- elementary step *SiH2Br2 → *SiH2Br + *Br over Sc/Si-terminated ScSi(010) (lattice parameters ordered c < a < b): rev-vdW-DF2 (remark: not checked against measurements; an adsorbate has partly split; a bond is so stretched that an adsorbate may be little more than its pieces) ΔE_r (each adsorbed species calculated separately) -0.73 eV
- AlSb (F-43m) with C on 6.25% of the Al sites (1.1×10²¹ cm⁻³), periodic array of neutral dopants, at the undoped r2SCAN+rVV10 lattice, no spin-orbit coupling: TASK on r2SCAN geometries (remark: not checked against measurements) total magnetic moment per dopant 0.84 Bohr magnetons, μ(C) 0.11 Bohr magnetons, spin moment on the atoms adjacent to C 0.27 Bohr magnetons
- unpassivated clean GaN(10-10) surface, reaction AsH3(g) → AsH2* + H* (dissociative adsorption; AsH2 goes to the Ga atom and H to the N atom) at two top atoms that face each other across a trough (bare Ga and bare N), 1.32 nm² slab cell: ωB97M-V//r2SCAN+rVV10 (remark: not checked against measurements) binding energy before reaction (negative if bound) -0.86 eV, reaction energy ΔE, separated reactants → product -2.04 eV
- Cl loss from SiH3Cl* to give SiH3* and Cl* on the Si-terminated (110) facet of Mo3Si already carrying 8.9 Si adatoms per nm², simulation cell of 1.35 nm² in the surface plane: rev-vdW-DF2 (remark: this method missed its lab check on clean surfaces' barriers; it binds differently on the clean surface) coverage-induced shift of the transition-state energy from its clean-surface value, both relative to the gas phase 1.44 eV
- wurtzite AlN [P6_3mc], nitrogen–scandium defect pair (N_i–Sc_Al), charge 0, spin 1/2, about Cs symmetry, nucleus: Al with 4 N at 1.81 to 1.87 Å, 1.81 Å from the atom with the most spin, mean of 2 alike: HSE e²qQ/h of ²⁷Al 5.11 MHz, quadrupolar asymmetry parameter η_Q 0.78, N↑ − N↓ in the atom's Voronoi cell 0.024 electrons, s-orbital spin population in the atom's PAW sphere 0.004 electrons, local p-channel spin population (PAW-sphere projection) 0.011 electrons, atomic d spin population ρ_d (PAW sphere) 0.007 electrons
- a-InGaZnO4 dosed with 12.0 HCl per nm², starting from the bare surface, recoil ejection of Ga(OH2) from the surface, Ga(OH2) launched as a whole along the outward normal, its Ga having 4 bonds to surface O and lying 6.90 Å below the outermost atom, 1.16 nm² surface cell, T = 0 K: r2SCAN+rVV10 on r2SCAN geometries (remark: not checked against measurements; a learned potential made the glass) ΔE for removal of neutral Ga(OH2) to infinity (all atoms frozen) 14.76 eV
- La-doped antipolar orthorhombic Pbca ZrO2 with 6.25% La on the cation sites and 1.56% charge-compensating O vacancies on the O sites, in-plane cell vectors of the polar phase's (001) plane scaled by 0% biaxial strain, own orientation of lowest energy, one special quasi-random Zr30La2O63 cell: LDA (remark: not checked against measurements) shortest pseudocubic lattice parameter 5.041 Å, intermediate-length cell edge in the pseudocubic setting 5.063 Å, longest pseudocubic axis 5.239 Å
- HI dissociation (HI* → H* + I*) on CoSi2(111), Si terminated, at an I precoverage of 7.2 per nm², simulation cell of 1.12 nm² in the surface plane: harmonic transition-state theory on RPBE//rev-vdW-DF2 log10(k_rev/s⁻¹) at 300 °C, per site at unit coverages 9.3, log10(reaction probability per collision from the gas) at 300 °C, site blocking by the layer ignored -5.7
- aqueous conversion of [Cu(NO3)(OH)(H2O)4] (octahedral, doublet, ligand bound by 1 O) to [Cu(NO3)(OH)(H2O)2] (square planar, doublet, ligand bound by 1 O), balanced by liquid water; ligand, in any protonation state: nitrate: r2SCAN-D4/SMD//B3LYP-D4 with no outer waters (remark: not checked against measurements) standard Gibbs energy change (ΔG°, 25 °C) -3.7 kJ mol⁻¹
- alpha-quartz SiO2 [P3_221], sulfur–sulfur defect pair (S_O–S_O), charge +1, spin 1/2, about C2 symmetry, nucleus: O with 2 Si at 1.59 to 1.63 Å, 3.17 Å from the atom with the most spin, mean of 2 alike: HSE ¹⁷O HFC principal value A_ii (lowest in magnitude) 0.21 MHz, oxygen-17 hyperfine interaction tensor eigenvalue with the middle absolute value 0.30 MHz, largest-magnitude principal value of the ¹⁷O hyperfine tensor -2.33 MHz, core-polarisation term of the isotropic ¹⁷O HFCC 0.58 MHz
- bare TiN(100) surface, one impact of a neutral 5 eV O atom, normal impact, line of incidence missing the top N by 1.08 Å and the Ti 0.2 Å below the top by 1.12 Å, substrate at 0 K, z measured downward from the highest host atom, z < 0 above: r2SCAN molecular dynamics (remark: the total energy wasn't well conserved; one trajectory, not a mean) slab kinetic energy at 44.6 fs 2.56 eV, slab kinetic energy at 54.7 fs 2.98 eV, slab kinetic energy at 81 fs 4.86 eV, slab kinetic energy at 175.3 fs 3.71 eV, slab kinetic energy at 263.5 fs 4.38 eV, slab kinetic energy at 306 fs 2.80 eV
- Ni2Si [Pnma], cobalt hopping between interstitial positions, lattice parameters b < a < c: r²SCAN net atomic charge of Co from Bader analysis, lowest-energy state 0.01 e, local magnetic moment on Co in the most stable configuration 0.91 Bohr magnetons, relaxation volume in the lowest-energy state 17.7 Å3, closest Co-Si contact in the lowest-energy structure 2.33 Å, closest Co-Ni contact in the lowest-energy structure 2.56 Å
- vacant oxygen site near the boundary between (001)-oriented SnO and its amorphous Al2O3 overlayer, 3-coordinated site (all Al) in amorphous Al2O3, 3.8 Å away from interface 2: HISS (remark: one site in one model; shallow levels aren't counted) equilibrium defect charge state across the full band gap of SnO 0.00 e
- reaction Al(N(CH3)2)3I* → Al(N(CH3)2)2I* + N(CH3)2* on Al/Cu-terminated η2-CuAl(001) (axes b < c < a): r2SCAN+rVV10//rev-vdW-DF2 (remark: this method puts whole depositions too far uphill) ΔE_r (each adsorbed species calculated separately) -0.04 eV
- HfZrO4 [P-1], Sr on Zr's site, an ordered alloy, in the growth that favours it most, with chemical potentials relative to the elements of -5.72 eV for Sr and -9.04 eV for Zr: r2SCAN with HSE06 band edges (remark: not checked against measurements) defect formation energy ΔH_D,q (q = 0, E_F = E_V) 4.54 eV, defect formation energy ΔH_D,q (q = -2, E_F = E_V) 6.81 eV, midgap formation energy 1.43 eV
- tetragonal rutile SnO2, hydrogen–nitrogen defect pair (H_i–N_O), charge 0, Cs symmetry, local vibrational mode: the 3rd highest of 4, a bend or wag of H across its bond to N: PBEsol at r2SCAN's lattice wave number within the harmonic approximation 932 cm^-1